Calculated properties

Compound; Space group; Case; Theory; Remark; Net spin on the atom (in its Voronoi cell) [electrons]
monoclinic HfO2; P21/c; Mg on Hf's site next to Si on Hf's site, charge -1, spin 1/2, about C1 symmetry, nucleus: Hf with 7 O at 2.03 to 2.33 Å, 3.51 Å from the atom with the most spin; DD-PBE0 on HSE06 geometries; this charge is never the stable one; 0.000